| Crystal | Symmetry | System | Method | Remark | Result |
|---|---|---|---|---|---|
| tin tungsten oxide SnW2O8 | C2/c | - | r2SCAN+U | - | magnetization M 0.00 μ_B/atom |
| ThIrSb3 | Pbcm | (102) surface | r²SCAN | - | surface energy per unit area 0.86 J m-2 |
| CsRbMgGeTe4 | I222 | - | r2SCAN+rVV10 | - | calculated band gap 1.07 eV |
| Pb3BiNiNb3O13 | Cc | - | r²SCAN | - | magnetization M 0.00 μ_B/atom |
| YCuZn4 intermetallic | P-6m2 | (21-30) facet | PBEsol | - | surface energy per unit area 1.48 J m-2 |
| magnesium cobalt chromium oxide MgCoCrO4 | Imma | - | r2SCAN+U | - | shear modulus of elasticity 79 GPa; Young's modulus of elasticity 208 GPa |
| barium bismuth selenide BaBiSe3 | P2_12_12_1 | (010) facet | r²SCAN | - | surface energy per unit area 0.43 J m-2 |
| palladium lead antimonide Pd3Pb2Sb | P6_3/mmc | - | PBEsol | - | density ρ 11.29 g/cm3; formation energy ΔE_cp relative to the most competing phases 22 meV/atom; total density of states (TDOS) at E_F 0.58 per eV per atom |
| barium thorium telluride Ba2ThTe4 | Pbam | (110) facet | r2SCAN+rVV10 | - | surface energy per unit area 0.51 J m-2 |
| CrVO2(OH)2 | Pmn2_1 | - | r2SCAN+rVV10 | - | ΔE_f -2.04 eV atom⁻¹ |
| TlBiO2 | P2/c | - | r²SCAN | - | mean atomic volume 21.4 Å³/atom |
| La2Be2SiO7 | P-42_1m | - | r2SCAN, at 300 K with vibrations | - | phonon-corrected volume V at 300 K from the r2SCAN meta-GGA 11.93 Å³/atom |
| indium sulfide In4S3 | Pnnm | temperature: 600, bands: hse06, carriers: holes, doping: 19 | r2SCAN's bands fitted to HSE06's (with spin-orbit coupling) | - | E_g of the adopted band structure in HSE06 with spin-orbit interaction 1.13 eV |
| Mg3W3Si4O10S6F2 | P1 | - | r2SCAN+rVV10 | - | mean atomic volume 13.9 Å³/atom |
| TiGeO4 | I-4m2 | temperature: 300, grain: 20 | Boltzmann equation in PET-MAD, on a structure that the potential relaxed and DFT didn't | - | average lattice thermal conductivity at 300 K for a grain size of 20 nm (BTE, machine-learning potential) 7.47 W m⁻¹ K⁻¹ |
| half-Heusler titanium cobalt antimonide | - | - | G0W0 with spin-orbit coupling | - | calculated band gap 1.31 eV |
| TaWO3F3 | R3m | - | r2SCAN, from the Fermi surface | - | mean plasma frequency 2.61 eV |
| strontium titanium tin oxide Sr5Ti8Sn3O24 | Pmm2 | - | r2SCAN, at 0 K, by one route | - | P_sp 112.9 μC/cm² |
| lithium thorium arsenide Li2ThAs2 | P-3m1 | - | r²SCAN | - | magnetization M 0.00 μ_B/atom |
| sodium cadmium indium sulfide NaCd2InS4 | I-42m | - | r²SCAN | - | mean atomic volume 26.0 Å³/atom |
| strontium magnesium zinc nitride SrMgZnN2 | P3m1 | - | r²SCAN | without LO-TO splitting | maximum zone-center phonon frequency (no LO-TO splitting) 489 cm^-1 |
| ThAsH | P-6m2 | temperature: 300, mass of: As, mass: 30.0 | Boltzmann equation in r2SCAN, with As's mass set to 30 | - | average lattice thermal conductivity at 300 K (BTE, r2SCAN) with the atomic mass of one element changed 33.39 W m⁻¹ K⁻¹; maximum directional κ_L at 300 K from the r2SCAN phonon Boltzmann transport equation with one element's mass modified 35.17 W m⁻¹ K⁻¹; r2SCAN BTE phonon thermal conductivity κ_ph in the direction of poorest heat conduction at 300 K, with one element assigned a different mass 29.82 W m⁻¹ K⁻¹; ratio of κ_ph along the most conductive direction to that along the least conductive at 300 K with one element assigned a different mass (Boltzmann transport, r²SCAN meta-GGA) 1.18; direction-averaged κ_L at 300 K without isotope scattering (r2SCAN phonon BTE, modified atomic mass for one element) 33.42 W m⁻¹ K⁻¹; r²SCAN BTE mode-averaged phonon linewidth normalized by frequency at 300 K with mass substitution on one element 0.47 % |
| Zr4CoNi | I422 | - | PBEsol | - | K_0 131 GPa |
| rubidium gallium germanide Rb4Ga4Ge19 | P-43n | (221) facet | r²SCAN | may be polar | surface energy per unit area 0.88 J m-2 |
| KTi6Bi2 | P4/mmm | start: r²SCAN | G0W0 from r2SCAN | - | τ_e at 2 eV (G₀W₀) 2.9 fs; inelastic mean free path of electrons at 2 eV from one-shot GW 0.6 nm; inelastic lifetime τ of 2 eV holes in the G0W0 approximation 2.1 fs; inelastic mean free path (IMFP) of 2 eV holes from G₀W₀ 0.5 nm; inelastic mean free path of electrons at 5 eV from one-shot GW 0.5 nm |
| TaO(AsO4) | Cc | - | r²SCAN | - | K_0 68 GPa |
| Mg3HgAs16 | C2 | temperature: 300, bands: hse06, carriers: holes, doping: 19 | AMSET without the carriers' screening of phonons (r2SCAN's bands fitted to HSE06's, with spin-orbit coupling) | - | AMSET-calculated hole mobility μ_h at 300 K 42 cm²/(V s); hole drift mobility along the second-best axis at T = 300 K from AMSET 6 cm²/(V s); POP share of the total hole scattering rate at 300 K (pure crystal) 85 %; hole POP scattering rate at 300 K (undoped crystal) 66.9 per ps; hole mobility at p = 10¹⁹ cm⁻³ and 300 K (AMSET) 35 cm²/(V s); AMSET-predicted p-type electrical conductivity at a carrier density of 10¹⁹ cm⁻³ and T = 300 K 57 S/cm |
| Sc3SiSe2 | P-3m1 | - | r²SCAN | - | magnetization M 0.00 μ_B/atom |
| cesium nickel cobalt oxide CsNi2CoO6 | P-31m | temperature: 300 | r2SCAN+U | - | r2SCAN+U Boltzmann-transport lattice thermal conductivity κ_l along the highest-κ direction at 300 K 68.31 W m⁻¹ K⁻¹; average κ_L at 300 K without isotope scattering (r2SCAN+U, phonon BTE) 51.66 W m⁻¹ K⁻¹; Γ_4ph/Γ_total of heat-carrying phonons at 300 K (r2SCAN+U, BTE) 7.9 %; r2SCAN+U BTE phonon MFP at 50% thermal conductivity accumulation at 300 K 61.2 nm; r2SCAN+U phonon thermal conductivity in the a direction at 300 K from Boltzmann transport theory 68.31 W m⁻¹ K⁻¹; κ_lat,b (300 K, BTE, r²SCAN+U) 68.31 W m⁻¹ K⁻¹ |
| Na4Ca(CN2)3 | Im-3m | - | r²SCAN | without LO-TO splitting | maximum zone-center phonon frequency (no LO-TO splitting) 2064 cm^-1 |
| LaMgZnNbN4 | P3_1 | - | r²SCAN | - | calculated Kane energy parameter of the lowest vertical band-to-band transition 0.04 eV |
| Pb3Sn intermetallic | P4/mmm | - | r2SCAN+rVV10 | - | mean atomic volume 29.5 Å³/atom |